First-principles data

r²SCAN predicts that tetragonal Nb3ZrO in P4/nmm has a shear elastic modulus of 42 GPa and an E of 117 GPa.
r²SCAN predicts that tetragonal CuCo4Nb3Ti2Ge4Si in I-4m2 has a mass density of 7.31 g/cm^3, a decomposition energy (negative if stable) of 20 meV per atom and a cohesive energy (E_coh) of 5.31 eV per atom.
r²SCAN+rVV10 predicts that monoclinic Bi2In2RbCs5As2 in C2 has a volume per atom of 43.1 Å³ per atom.
the bands' velocities (r²SCAN, with PBEsol's spin-orbit correction) gives cubic PtLiTe in F-43m (spin-orbit: if heavy) a plasma frequency (r2SCAN, with any SOC correction) of 5.46 eV.
r²SCAN gives orthorhombic CaB2C14 in Fmm2 a shear elastic modulus of 86 GPa and an E of 204 GPa.
r²SCAN+DMFT at 600 K with a fixed double counting, paramagnetic, with an assumed rate for phonons gives cubic Fe14MnV5Ti4Si8 in F-43m (double counting: fixed, bands: r2scan, kelvin: 600) (remark: with mostly assumed scattering) an electrical resistivity at 600 K from dynamical mean-field theory of 665 micro-ohm cm and a S (DMFT, 600 K) of -64 μV K⁻¹.
r²SCAN+rVV10 gives MoTeSe in R3m a volume per atom of 23.0 Å³ per atom.
HSEsol gives tetragonal ZnMgO2 in P-4m2 an E_f of -2.17 eV per atom.
HSE06, on the structure from r²SCAN+U+rVV10, of the electrons alone, at long wavelengths predicts that orthorhombic CuBF5 in Pnma has an optical birefringence of 0.071 and a refractive index n of 1.429.
r²SCAN predicts that Y3InTe6 in Cmc21 has a mass density of 5.67 g/cm^3, a decomposition energy (negative if stable) of 61 meV per atom and a cohesive energy (E_coh) of 4.16 eV per atom.
HSEsol gives monoclinic Al4Ga3InI16 in P2 a volume per atom of 39.3 Å³ per atom.
r²SCAN+rVV10 predicts that orthorhombic ZnMgSi2P4 in P2221 has an E_f of -0.44 eV per atom.
r²SCAN gives a (11-23)-oriented rhombohedral VGa3O7 surface in R3m (remark: may be polar) a γ_surf of 1.24 J/m2.
r²SCAN+rVV10 predicts that the (10-13) surface of TlIn2I3 in P-3m1 has a γ_surf of 0.25 J/m2.
r²SCAN gives the (001) surface of GdTiNbO6 in Pna21 a γ_surf of 1.26 J/m2.
r²SCAN+rVV10 predicts that rhombohedral ScBiTe3 in R3m has a net magnetization of 0.00 μB/atom.